DFT results

Calculations on Y8Ge3Te5 in R-3m with r2SCAN+rVV10 yield a mean atoms-in-molecules (AIM) charge on Y of 1.72 e, a mean atoms-in-molecules (AIM) charge on Ge of -2.16 e and a mean atoms-in-molecules (AIM) charge on Te of -1.45 e.